Computed values

We ran EV93 on In4BP5 in I-4m2 and found that its mh* (harmonic average over directions) is 0.207 m₀.